First-principles data

Within DFT (PBEsol), the (001) surface of CoSbS in P213 (5.8 Å film) is found to have a CBM depth below vacuum of 4.4 eV.